Simulation summary

HSE06 hybrid DFT gives Cr on Mo's site beside an adatom of H in free-standing monolayer 2H-MoTe2 (remark: the same atoms are lower as another defect; such values missed their lab check) a transition level above valence band (0/-1) of 1.00 eV, a transition level below conduction band (0/-1) of 0.57 eV and a transition level relative to the vacuum level (0/-1) of -4.22 eV.

HSE06 hybrid DFT predicts that Bi_Si in silicon carbodiimide nitride (Si2CN4) (Aea2) (remark: spin-orbit coupling matters here, and is left out; the host's gap may be too narrow; this method missed its lab check) has a transition level above valence band (0/-1) of 1.36 eV and a transition level below conduction band (0/-1) of 4.42 eV.

r2SCAN meta-GGA predicts that Os on Ti's site in tetragonal SrTiO3 (I4/mcm) (net spin 2 μB at charge 0 and 1 μB at charge -1) (remark: depends on the cell's size; may include a distortion of the host itself; this method missed its lab check) has a transition level above valence band (0/-1) of 2.07 eV and a transition level below conduction band (0/-1) of 0.23 eV.

DD-r2SCAN predicts that a Sc_Hf-Mg_Hf pair in ordered Hf0.5Zr0.5O2 (Pc) (atomically ordered alloy, global-minimum geometry for each charge state q) (remark: the pair may not be bound; its two charges lie on unlike sites or axes; not checked against measurements) has a transition level above valence band (-1/-3) of 1.95 eV, a pressure coefficient of the transition level's height above the valence band (-1/-3) of 4 meV/GPa and a pressure coefficient of the transition level's depth below the conduction band (-1/-3) of 9 meV/GPa.

DD-r2SCAN gives N on O's site in ZrSiO4 (I41/amd) (net spin 1 μB at charge +2 and 0 μB at charge +1, in a metastable form at charge +1) (remark: one charge is never the lowest (negative U); the same atoms are lower as another defect) a transition level above valence band (+2/+1) of 2.22 eV and a transition level below conduction band (+2/+1) of 5.46 eV.

r2SCAN+rVV10 gives Si on Mo's site beside a vacancy of S in free-standing monolayer 2H-MoS2 (remark: such values missed their lab check) a transition level above valence band (+1/0) of 0.10 eV, a transition level below conduction band (+1/0) of 1.67 eV, a transition level relative to the vacuum level (+1/0) of -6.06 eV, a transition level above valence band (0/-1) of 1.28 eV, a transition level below conduction band (0/-1) of 0.49 eV and a transition level relative to the vacuum level (0/-1) of -4.88 eV.

r2SCAN meta-GGA gives As on O's site in monoclinic ZrO2 (P21/c) (on the O site with 3 Zr neighbours at a mean 2.09 Å, net spin 1 μB at charge 0 and 0 μB at charge -1) (remark: it has rearranged away from the named sites; one charge is never the lowest (negative U); this method missed its lab check) a transition level above valence band (0/-1) of 2.64 eV and a transition level below conduction band (0/-1) of 1.51 eV.

HSE06 hybrid DFT gives V_Sc in cubic scandium oxide (Sc site surrounded by 6 O atoms averaging 2.12 Å away, m_tot(q = +2) = 1 μB, m_tot(q = +1) = 0 μB) (remark: the same atoms are lower as another defect; the spin is unsure; may be a broken-symmetry spin state) a transition level above valence band (+2/+1) of 0.69 eV and a transition level below conduction band (+2/+1) of 5.02 eV.

r2SCAN+rVV10 with spin–orbit coupling predicts that substitutional defect Fe_Zr in an unsupported 1T-ZrSe2 sheet one monolayer thick (remark: a shallow level, mostly set by the cell's size; depends on the cell's size; such values missed their lab check) has a transition level above valence band (0/-1) of 0.16 eV, a transition level below conduction band (0/-1) of 0.53 eV and a transition level relative to the vacuum level (0/-1) of -5.67 eV.

HSE06 hybrid DFT predicts that Ce_Si in beta-silicon nitride (remark: less sure for a partly filled d or f shell; a charge may not be stable; the carriers may be the host's own; the host's gap may be too narrow; not checked against measurements) has a transition level above valence band (-2/-3) of 5.67 eV and a transition level below conduction band (-2/-3) of 0.10 eV.

HSEsol gives Be on Ga's site next to interstitial Li in beta-Ga2O3 (C2/m) (in its lowest form at each charge) (remark: not checked against measurements) a transition level above valence band (+1/0) of 0.45 eV, a pressure coefficient of the transition level's height above the valence band (+1/0) of -4 meV/GPa and a pressure coefficient of the transition level's depth below the conduction band (+1/0) of 49 meV/GPa.

dielectric-dependent range-separated hybrid r2SCAN gives rhenium atom replacing tin in a free-standing 1T-SnS₂ monolayer (remark: the defect holds the carrier little better than the perfect sheet does; such values missed their lab check) a transition level above valence band (+2/+1) of 0.34 eV, a transition level below conduction band (+2/+1) of 3.25 eV and a transition level relative to the vacuum level (+2/+1) of -7.69 eV.

DD-RSH-CAM predicts that a Gd-for-Ge substitution in alpha-quartz GeO₂ (P3₁21) (remark: the carriers may be the host's own; a charge may not be stable; the host's gap may be too wide; this method missed its lab check; 4f levels left out) has a transition level above valence band (+3/+2) of 2.31 eV and a transition level below conduction band (+3/+2) of 6.07 eV.

r2SCAN meta-GGA gives Zr on Si's site next to interstitial O in alpha-quartz SiO2 (P3221) (net spin 1 μB at charge -1 and 0 μB at charge -2, in a metastable form at charge -1) (remark: this method missed its lab check) a transition level above valence band (-1/-2) of 3.31 eV and a transition level below conduction band (-1/-2) of 3.30 eV.

G0W0 from r2SCAN + r2SCAN relaxation energies predicts that Ag on Li's site in ferroelectric LiNbO3 (R3c) (remark: less sure for a partly filled d or f shell; a charge may not be stable; the host's gap is unsure; not converged with the cell's size; not checked against measurements) has a transition level above valence band (+4/+3) of 1.06 eV and a transition level above valence band (+1/0) of 1.87 eV.

DD-RSH-CAM gives Ca_B in zinc-blende boron phosphide (F-43m) (remark: not converged with the cell's size; this method missed its lab check) a transition level above valence band (+1/0) of 0.89 eV and a transition level below conduction band (+1/0) of 1.06 eV.

rev-vdW-DF2 gives Y_W with adjacent adsorbed H in monolayer 2H-WS2 without substrate (remark: the same atoms are lower as another defect; such values missed their lab check) a transition level above valence band (-1/-2) of 1.80 eV, a transition level below conduction band (-1/-2) of 0.06 eV and a transition level relative to the vacuum level (-1/-2) of -4.13 eV.

DD-PBE0 on r2SCAN geometries predicts that an extra Fe atom in amorphous HfO2 (mean over cells' lowest sites) (remark: not checked against measurements; a learned potential made the glass) has a transition level above valence band (+3/+2) of 2.36 eV and a transition level above valence band (+2/+1) of 4.13 eV.

dielectric-dependent range-separated hybrid r2SCAN gives Zr on Pt's site in free-standing monolayer 1T-PtSe2 (remark: such values missed their lab check) a transition level above valence band (+1/0) of 0.20 eV, a transition level below conduction band (+1/0) of 2.27 eV and a transition level relative to the vacuum level (+1/0) of -6.24 eV.

G0W0 from r2SCAN + r2SCAN+rVV10 relaxation energies gives B_Se in cristobalite-like germanium diselenide (I-42d) (remark: a charge may not be stable; not converged with the cell's size; not checked against measurements) a transition level above valence band (-1/-2) of 2.09 eV and a transition level above valence band (-2/-3) of 2.24 eV.

DD-r2SCAN gives a Zr_Y-Zr_Y pair in cubic yttrium oxide (global-minimum configuration found for each charge state) (remark: its two charges lie on unlike sites or axes; not checked against measurements) a transition level above valence band (0/-1) of 6.17 eV, a pressure coefficient of the transition level's height above the valence band (0/-1) of 26 meV/GPa and a pressure coefficient of the transition level's depth below the conduction band (0/-1) of 3 meV/GPa.

DD-r2SCAN predicts that Cr_Mg in magnesium oxide (MgO) (total magnetic moment 3 μB for q = +1 and 4 μB for q = 0) has a transition level above valence band (+1/0) of 5.44 eV and a transition level below conduction band (+1/0) of 3.19 eV.

DD-PBE0 on r2SCAN geometries predicts that an excess Ba atom dissolved in porous OSG (SiCOH) at two methyl groups per three Si (averaged over the lowest-energy site in each cell) (remark: not checked against measurements; the glass is a bond-switching model) has a transition level above valence band (+2/+1) of 6.82 eV and a transition level above valence band (+1/0) of 6.82 eV.

HISS gives Na on C's site in C (Fd-3m) (net spin 2 μB at charge +1 and 3 μB at charge 0, in a metastable form at charge +1) (remark: may be a broken-symmetry spin state; this method missed its lab check) a transition level above valence band (+1/0) of 2.00 eV and a transition level below conduction band (+1/0) of 4.02 eV.

HISS gives Co_Sn in rutile tin dioxide (total magnetic moment 2 μB for q = +1 and 1 μB for q = 0) (remark: the spin is unsure; this method missed its lab check) a transition level above valence band (+1/0) of 0.99 eV and a transition level below conduction band (+1/0) of 3.06 eV.

r2SCAN meta-GGA predicts that amorphous SiO2 (densified) containing one interstitial Ni atom (averaged over the lowest-energy site in each cell) (remark: not checked against measurements; the glass is a bond-switching model) has a transition level above valence band (+2/+1) of 1.97 eV, a transition level above valence band (+1/0) of 3.67 eV and a transition level above valence band (0/-1) of 4.78 eV.

DD-RSH-CAM predicts that Si_Sr in Aurivillius-phase strontium bismuth tantalate (Cmc21) has a transition level above valence band (+2/0) of 3.91 eV and a transition level below conduction band (+2/0) of 0.52 eV.

HSE06 hybrid DFT gives Cu_Mg in ordered Mg0.5Zn0.5Se (P-4m2) (atomically ordered alloy) (remark: less sure for a partly filled d or f shell; a charge may not be stable; the host's gap may be too narrow; this method missed its lab check) a transition level above valence band (+1/0) of 0.05 eV and a transition level below conduction band (+1/0) of 2.90 eV.

r2SCAN+rVV10 on r2SCAN geometries gives a single interstitial Ni atom in a-ZnSnO3 (averaged over the lowest-energy site in each cell) (remark: not checked against measurements; a learned potential made the glass; charge or spin leaves the guest in some cells; inside a band) a transition level above valence band (+3/+2) of -0.16 eV.

r2SCAN meta-GGA predicts that a Ga_i-As_N pair in gallium nitride (GaN) (global-minimum configuration found for each charge state) (remark: not checked against measurements) has a transition level above valence band (+3/+1) of 1.42 eV, a pressure coefficient of the transition level's height above the valence band (+3/+1) of 18 meV/GPa and a pressure coefficient of the transition level's depth below the conduction band (+3/+1) of 18 meV/GPa.

HSE06 hybrid DFT predicts that Cr_i in ordered In0.25Al0.75P (P-43m) (atomically ordered alloy) (remark: a lower state may be missing; a less sure level; may be too deep; less sure for a partly filled d or f shell; the host's gap may be too narrow; this method missed its lab check) has a transition level above valence band (+1/0) of 2.34 eV and a transition level below conduction band (+1/0) of 0.06 eV.

HSE06 hybrid DFT gives B_i in Al3YN4 (Cm) (atomically ordered alloy) (remark: a lower state may be missing; a charge may not be stable; the host's gap may be too narrow; this method missed its lab check) a transition level above valence band (+2/+1) of 2.62 eV and a transition level below conduction band (+2/+1) of 1.11 eV.